Q: What does rev-vdW-DF2 on r2SCAN+rVV10 geometries give for the reaction Si-C + CH3OH → Si-OCH3 + H-C of one molecule with one Si-C bond in amorphous silicon oxycarbide with 9% C and no H (modelled as Si42C10O64) (at one 1.92 Å bond picked as typical, with the attacked Si bonded to 2 O and 2 C, and the leaving C to 4 Si at angles of 100°, 110° and 113° to the bond) (remark: barely checked against measurements; the glass is a bond-switching model; probably about 0.2 eV too low, to judge by coupled cluster on molecules)?
A: The barrier height ΔE‡ relative to the infinitely separated molecule and glass is 3.22 eV and the E_act with respect to the molecule's most favorable state next to the bond is 3.77 eV.

Q: What does PBE0-D3(BJ) on r2SCAN+rVV10 geometries give for the reaction Si-H + H2 → Si-H + H2 of one molecule with one Si-H bond in Si-rich hydrogenated amorphous silicon nitride (a-SiN:H, 13 at.% H, Si52N56H16 supercell) (at one 1.49 Å bond picked for a low transition state, with the attacked Si bonded to 1 H, 2 N and 1 Si, and the leaving H to 1 Si) (remark: barely checked against measurements; the glass is a bond-switching model; other bonds change too; probably about 0.2 eV too low, to judge by coupled cluster on molecules)?
A: The barrier height ΔE‡ relative to the infinitely separated molecule and glass is 1.77 eV and the E_act with respect to the molecule's most favorable state next to the bond is 1.92 eV.

Q: What does r2SCAN+rVV10 give for the reaction Sr-O + NH3 → Sr-NH2 + H-O of one molecule with one Sr-O bond in amorphous SrTiO3 (mean over 3 typical bonds) (remark: barely checked against measurements; a learned potential made the glass; probably about 0.2 eV too low, to judge by coupled cluster on molecules; the search is unsure in glasses with a metal; at some sites the attacked bond doesn't fully break)?
A: The barrier height ΔE‡ relative to the infinitely separated molecule and glass is 1.63 eV.

Q: What does PBE0-D3(BJ) on r2SCAN+rVV10 geometries give for the reaction Se-Se + H2 → Se-H + H-Se of one molecule with one Se-Se bond in As2Se3 (amorphous) (at one typical 2.36 Å bond, attacked Se bonded to 1 Se and 1 As, leaving Se bonded to 1 Se and 1 As at 97° to the bond) (remark: barely checked against measurements; a learned potential made the glass; other bonds change too; probably about 0.2 eV too low, to judge by coupled cluster on molecules)?
A: The barrier height ΔE‡ relative to the infinitely separated molecule and glass is 1.49 eV and the E_act with respect to the molecule's most favorable state next to the bond is 1.12 eV.

Q: What does PBE0-D3(BJ) on r2SCAN+rVV10 geometries give for the reaction Si-O + H2S → Si-SH + H-O of one molecule with one Si-O bond in porous organosilicate glass (SiCOH) with two methyl groups to three Si (modelled as Si27C18O45H54) (at one 1.62 Å bond picked as typical, with the attacked Si bonded to 3 O and 1 C, and the leaving O to 2 Si at an angle of 141° to the bond) (remark: barely checked against measurements; the glass is a bond-switching model; probably about 0.2 eV too low, to judge by coupled cluster on molecules)?
A: The barrier height ΔE‡ relative to the infinitely separated molecule and glass is 1.70 eV and the E_act with respect to the molecule's most favorable state next to the bond is 2.02 eV.

Task: estimate the r2SCAN on r2SCAN+rVV10 geometries result for the reaction Ge-Ge + NH3 → Ge-NH2 + H-Ge of one molecule with one Ge-Ge bond in GeSe (amorphous) (for one 2.64 Å bond taken as typical, between an attacked Ge with 2 Se and 1 Ge nearest neighbours and a leaving Ge with 2 Se and 2 Ge at 109°, 111° and 131° to the bond) (remark: barely checked against measurements; a learned potential made the glass; other bonds change too; probably about 0.2 eV too low, to judge by coupled cluster on molecules; includes a lasting rearrangement of the glass).
Answer: barrier height ΔE‡ relative to the infinitely separated molecule and glass 2.54 eV

Q: What does rev-vdW-DF2 on r2SCAN+rVV10 geometries give for the reaction B-O + H2 → B-H + H-O of one molecule with one B-O bond in borosilicate glass with a 4:15 molar ratio of boron to silicon (model composition Si30B8O72) (avg. over 3 typical bond sites) (remark: barely checked against measurements; the glass is a bond-switching model; probably about 0.2 eV too low, to judge by coupled cluster on molecules; at some sites the attacked bond doesn't fully break)?
A: The barrier height ΔE‡ relative to the infinitely separated molecule and glass is 2.02 eV and the E_act with respect to the molecule's most favorable state next to the bond is 1.92 eV.

Task: estimate the r2SCAN+rVV10 result for the reaction Se-Se + HBr → Se-Br + H-Se of one molecule with one Se-Se bond in GeSe2 (amorphous) (minimum from a search over such bonds) (remark: barely checked against measurements; a learned potential made the glass; probably about 0.2 eV too low, to judge by coupled cluster on molecules).
Answer: barrier height ΔE‡ relative to the infinitely separated molecule and glass 0.67 eV

Task: estimate the r2SCAN+rVV10 result for the reaction Si-H + H2 → Si-H + H2 of one molecule with one Si-H bond in hydrogenated amorphous silicon carbonitride (SiCN:H) with 21% H (modelled as Si46N32C26H28) (at one 1.49 Å bond picked as typical, with the attacked Si bonded to 1 H, 1 N and 2 C, and the leaving H to 1 Si) (remark: barely checked against measurements; the glass is a bond-switching model; other bonds change too; this glass's gap and easiest reactions may be those of defects; probably about 0.2 eV too low, to judge by coupled cluster on molecules).
Answer: barrier height ΔE‡ relative to the infinitely separated molecule and glass 2.53 eV and E_act with respect to the molecule's most favorable state next to the bond 2.39 eV

Task: estimate the HSE06-D3(BJ)//r2SCAN+rVV10 result for the reaction InMe3 → InMe2* + Me* (dissociative adsorption) on bare Cu2O(111) (A_cell = 1.24 nm²) (remark: r2SCAN+rVV10 missed its lab check on barriers; a lower path may exist; the reference surface relaxed to a lower form; the surface rearranged as it relaxed).
Answer: TS energy relative to isolated reactants -1.92 eV and E_a (reverse) 0.20 eV

Q: What does rev-vdW-DF2//r2SCAN+rVV10 give for the reaction O-H* + MgCp2 → O-Mg(C5H5)* + CpH (first ligand exchange) on hydroxylated m-ZrO2(-111) surface bearing 2.3 terminal and 2.3 bridging OH plus 2.3 H2O per nm² (in-plane supercell area 1.33 nm²) (remark: r2SCAN+rVV10 missed its lab check on barriers; a higher saddle may lie on the way)?
A: The E_TS relative to separated reactants is -0.78 eV and the activation energy of the reverse reaction starting from the adsorbed products is 0.72 eV.

Task: estimate the RPBE//r2SCAN+rVV10 result for the reaction O-Ga(NMe2)2* + H2O → O-Ga(NMe2)(OH)* + HNMe2 (co-reactant's ligand exchange; following O-H* + Ga(NMe2)3 → O-Ga(NMe2)2* + HNMe2; the grafted Ga is bonded to one O and one OH of the surface) on rutile SnO2(110), hydroxylated with 4.7 terminal OH/nm² and 4.7 bridging OH/nm² (in-plane supercell area 1.29 nm²) (remark: r2SCAN+rVV10 missed its lab check on barriers; a barrierless path may exist; other bonds change too; sensitive to the slab's thickness; the reference surface relaxed to a lower form; the starting surface has a lower form; the surface rearranged as it relaxed).
Answer: E_TS relative to separated reactants 0.70 eV

Task: estimate the RPBE//r2SCAN+rVV10 result for the etch step (*Ge)(*GeH)2Ge(NH2) + HCl(g) → (*Ge)(*GeH)GeCl(NH2) + *GeH2 (HCl breaking the Ge-Ge chain bond) on H-covered Ge(110) with one adatom bound to each topmost Ge (A_cell = 1.36 nm²) (remark: r2SCAN+rVV10 missed its lab check on barriers; a higher saddle may lie on the way).
Answer: TS energy relative to isolated reactants 1.75 eV and E_a (reverse) 0.27 eV

Task: estimate the rev-vdW-DF2 on r2SCAN+rVV10 geometries result for the reaction Si-C + HCl → Si-Cl + H-C of one molecule with one Si-C bond in hydrogenated a-SiC containing 42 atom % H (Si40C44H60 supercell) (for one 1.89 Å Si–C bond giving a low product, where the attacked Si has 4 C nearest neighbours and the leaving C has 1 H and 3 Si at 84°, 113° and 116° to the bond) (remark: barely checked against measurements; the glass is a bond-switching model; probably about 0.2 eV too low, to judge by coupled cluster on molecules).
Answer: barrier height ΔE‡ relative to the infinitely separated molecule and glass 1.52 eV and E_act with respect to the molecule's most favorable state next to the bond 1.41 eV

Task: estimate the rev-vdW-DF2 on r2SCAN+rVV10 geometries result for the reaction Ga-O + CH3OH → Ga-OCH3 + H-O of one molecule with one Ga-O bond in amorphous InGaZnO4 (at one 1.84 Å bond picked for a low transition state, with the attacked Ga bonded to 4 O, and the leaving O to 3 Ga at angles of 114° and 152° to the bond) (remark: barely checked against measurements; a learned potential made the glass; other bonds change too; probably about 0.2 eV too low, to judge by coupled cluster on molecules; the search is unsure in glasses with a metal; the attacked bond doesn't fully break; a higher saddle may lie on the way).
Answer: barrier height ΔE‡ relative to the infinitely separated molecule and glass 1.23 eV

Q: What does r2SCAN+rVV10 give for the reaction Hf-O + H2 → Hf-H + H-O of one molecule with one Hf-O bond in HfAl2O5 (amorphous) (for one 1.93 Å Hf–O bond chosen for its low-energy transition state, attacked Hf coordinated by 7 O, leaving O by 2 Hf, Hf–O–Hf angle 150°) (remark: barely checked against measurements; a learned potential made the glass; probably about 0.2 eV too low, to judge by coupled cluster on molecules; the search is unsure in glasses with a metal; the attacked bond doesn't fully break)?
A: The barrier height ΔE‡ relative to the infinitely separated molecule and glass is 1.39 eV and the E_act with respect to the molecule's most favorable state next to the bond is 0.85 eV.